Calculated properties

Q: What does DFT-PBEsol give for a (100) slab of Pt2LaGeSi (P4/nmm) (slab thickness = 8.7 Å)?
A: The density of states within about 0.2 eV of the Fermi energy is 0.377 states/eV per atom.

Q: What does LDA (VWN) give for a (100) slab of AuCa3 (Pnma) (slab thickness = 7.8 Å) (remark: doubtful)?
A: The density of states within about 0.2 eV of the Fermi energy is 0.817 states/eV per atom.